With r2SCAN, we obtain for Rb4ZrTiP4 (I222) a calculated direct band gap of 0.841 eV.

Calculations on Cs2CuAuCl2Br4 (I4/mmm) (uniaxially strained by -2% along [100]) with PBE0 yield a calculated direct band gap of 1.870 eV.

Calculations on AgAuZnSiS4 (I-4) (+2% biaxial strain in (001), no Poisson relaxation) with HSE06 yield a calculated direct band gap of 1.850 eV, an energy relative to the unstrained structure of 6.810 meV/atom and a mean biaxial stress (tension positive) of 2.649 GPa.

Calculations on CaN6 (Fddd) with B3PW91 yield a calculated direct band gap of 5.123 eV.

Calculations on C2H10BN (P21/c) (under an applied pressure of 3 GPa) with HSE06+D3 yield a calculated direct band gap of 7.930 eV.

Calculations on C12H12Cl4N2Pt (P-1) with r²SCAN+rVV10 yield a calculated direct band gap of 1.112 eV.

Calculations on Fe4TiSi3 (P4/mmm) with r2SCAN (remark: doubtful: the gap is so narrow that the bands may be crossed or inverted) yield a calculated direct band gap of 0.151 eV.

Calculations on AlBN2 (R3m) with DSH yield a calculated direct band gap of 6.141 eV.

Calculations on CaNaAuGeS4 (C2) ((010) in-plane biaxial strain of -4.5%) with PBEsol yield a calculated direct band gap of 1.242 eV.

Calculations on Pb3SeTe2 (P-3m1) with PBEsol yield a calculated direct band gap of 0.503 eV.

Calculations on AlB2As3 (P63mc) with HSE06 yield a calculated direct band gap of 1.305 eV.

With r2SCAN, we obtain for MgSnSb2O8 (C2/m) a calculated direct band gap of 1.313 eV.

Calculations on SrCaCd4Al4N8 (P1) (in the unit cell of SrCaMg4Al4N8) with PBEsol yield a calculated direct band gap of 1.181 eV.

Calculations on CoN (Fm-3m) with HSE12s (remark: doubtful) yield a calculated direct band gap of 0.515 eV.

With HSE06, we obtain for Rb4Te3Se (Pm) a calculated direct band gap of 1.771 eV and a median photon energy hν for optical transitions of 5.730 eV.

With HSE06, we obtain for SnGeO3 (P-31m) a calculated direct band gap of 2.458 eV and a median photon energy hν for optical transitions of 7.483 eV.